Compound	Symmetry	System	Theory	Remark	Electron affinity [eV]	experiment
orthorhombic KLiAu<sub>2</sub>S<sub>2</sub>	Amm2	(010) surface, 14.7-Å-thick slab	PBEsol	doubtful: the cells may differ in a second way, such as a distortion that only some of them made, so their differences needn't come from the stated change	3.14	-
chalcopyrite CuGaSe2	I-42d	(110) surface, 13.8 Å film	PBE	-	4.15	CuGaSe2 (I-42d): electron affinity 4 eV
rhombohedral MoSeTe	R3m	two-dimensional (2D) nanosheet, layer count 1	LDA	doubtful	4.21	-
monoclinic CdZnCl<sub>4</sub>	C2/m	two-dimensional (2D) nanosheet, layer count 1	PBE+D3(BJ)	-	3.74	-
orthorhombic GeSiO<sub>4</sub>	Pmn2<sub>1</sub>	(100) surface, 7.0-Å-thick slab	PBEsol	-	5.82	-
anatase-type zirconium(IV) oxide	-	(110) surface, 5.7-Å-thick slab	PBEsol	-	2.78	ZrO2 (phase not stated): electron affinity 2.5 eV
Mg5S3Se2	R3m	(11-20) surface, 8.2 Å film	HSE06	-	3.00	-
BN (boron nitride)	-	two-dimensional (2D) nanosheet	revPBE+D3(BJ)	-	1.09	-
alpha-V2O5	Pmmn	sheet, 1 layer	HSEsol	-	6.28	V2O5 (Pmmn): electron affinity 6.46 eV
Ga2AlN3	P3m1	(11-20) surface, 9.5 Å film	LDA	-	3.99	-
Al2PAs	R3m	(11-20) surface, 7.9 Å film	PBEsol	-	4.41	-
orthorhombic Zn<sub>3</sub>S<sub>2</sub>Se	Imm2	(010) surface, 11.6-Å-thick slab	HSE06@PBE	-	3.47	-